Simulation summary

Task: estimate the r2SCAN + spin-orbit coupling result for SrAcAgS3 in Cmcm, orthorhombic.
Answer: r²SCAN energy gap with spin-orbit interaction 2.43 eV

Task: estimate the r2SCAN + spin-orbit coupling result for NaGeTaO5 in C2/c.
Answer: r²SCAN energy gap with spin-orbit interaction 4.03 eV

Task: estimate the r2SCAN + spin-orbit coupling result for TiSe2O5 in C2/c, monoclinic.
Answer: r²SCAN energy gap with spin-orbit interaction 2.08 eV

Task: estimate the r2SCAN + spin-orbit coupling result for Ce4AuN4Br3 in Amm2, orthorhombic.
Answer: r²SCAN energy gap with spin-orbit interaction 1.20 eV

Task: estimate the r2SCAN + spin-orbit coupling result for ordered Cs0.6Li0.4I in Imm2, orthorhombic.
Answer: r²SCAN energy gap with spin-orbit interaction 4.29 eV

Q: What does r2SCAN + spin-orbit coupling give for CuIn2AsTe2 in I-4m2, tetragonal?
A: The r²SCAN energy gap with spin-orbit interaction is 0.00 eV.

Task: estimate the r2SCAN + spin-orbit coupling result for KTlSiSeS2 in C2/m, monoclinic.
Answer: r²SCAN energy gap with spin-orbit interaction 2.23 eV

Task: estimate the r2SCAN + spin-orbit coupling result for SrCa2AsCl3 in P4/mmm, tetragonal.
Answer: r²SCAN energy gap with spin-orbit interaction 1.79 eV